Computed values

Within DFT-r2SCAN, an In₂TeO₆(101̄1) slab (P321) (remark: may be polar) is found to have a surface energy γ of 1.34 J m-2. ordered In₀.₅Ga₀.₅Br₂ (P2/c) was studied in DFT-HSE06, where its calculated energy gap equals 3.54 eV. Within DFT-HSE06, Al5As3Se3 (Cm) is found to have a calculated direct gap E_g^dir of 2.18 eV. Within DFT-r2SCAN, Ba₆IrPd₂ (Pnnm) (remark: the magnetic order is undecided) is found to have a magnetic moment of 0.05 μ_B/atom. Within DFT-r2SCAN, Fe₅Ni₂ (C2/m) is found to have a site magnetic moment (max.) of 2.98 Bohr magnetons, a saturation magnetization of 2.26 T, an absolute value of the spin polarization at E_F of 66 % and an energy by which FM order is favored over the best competing order of 118 meV per magnetic atom. a SiS₂(0001) slab (P6₃mc) was studied in r²SCAN+rVV10, where its EA (semi-local DFT) equals 5.15 eV and its ionisation potential from a semi-local functional equals 6.67 eV. Within DFT-r2SCAN, TlTi₃N₂ (P6₃/mmc) is found to have a magnetic moment of 0.00 μ_B/atom. Li₆MnCl₈ (Fm3̄m) was studied in r²SCAN+U, where its magnetic moment equals 0.00 μ_B/atom. L21 Pd₂ZrIn was studied in DFT-r2SCAN, where its formation energy from the elements equals -0.75 eV/atom. a cubic inverse perovskite Ba₃SbN(110) slab was studied in DFT-r2SCAN (remark: may be polar), where its surface energy γ equals 0.92 J m-2. Si2BAs (I-42d) was studied in DFT-r2SCAN, where its crystallographic density D_x equals 3.63 g/cm3, its energy above the convex hull of competing phases equals 20 meV per atom and its atomization energy per atom equals 4.69 eV/atom. Ba₈Bi₁₅TaO₄₈ (P312) was studied in DFT-r2SCAN, where its formation energy from the elements equals -1.60 eV/atom. Within r²SCAN+rVV10, LiCaAlF₆ (LiCAF) is found to have a magnetic moment of 0.00 μ_B/atom. Within DFT-r2SCAN, Ca₂CuIn₃ (Cm) is found to have a K_0 of 50 GPa. Within DFT-HSE06, Ba8Nb7ReO28 (Cm) is found to have a calculated direct gap E_g^dir of 2.81 eV. Within DFT-r2SCAN, Ca2MnO4 (I4/mmm) is found to have an elastic shear modulus of 98 GPa and a Young's modulus of 245 GPa.